Computed values

At the DD-r²SCAN level, the Au interstitial in monoclinic hafnia [#14] (net spin 0 μB at charge +1 and 1 μB at charge 0) (remark: one charge is never the lowest (negative U); the host also self-traps holes; such values missed their lab check) shows a vertical emission energy if radiative (hole capture at charge 0) of 3.32 eV and a vertical photoionization energy (hole release from charge +1) of 5.79 eV.